InGa₂AlSb₄ (Pm), Pb_In, 1 of 4 replaced; PW91 (remark: doubtful); net spin moment of the cell 0.040 μB; largest spin moment on one atom 0.004 μB
gallium mononitride (GaN) (P6₃mc), Cd_Ga, doped at 1 in 18, biaxially strained by +4.5% in the (0001) plane; DFT-PBE (remark: doubtful: the moment doesn't fit the electron count, so bands are partly filled on this k-mesh); net spin moment of the cell 0.781 μB; largest spin moment on one atom 0.161 μB
SnGeSiN4 (P21/m), B substituting for Ge, 25% B; DFT-r2SCAN; net spin moment of the cell 1 μB; largest spin moment on one atom 0.331 μB
SnSe₂O₆ (Pa-3), Al_Sn, 1 of 4 replaced; DFT-PBEsol; net spin moment of the cell 0.999 μB; largest spin moment on one atom 0.079 μB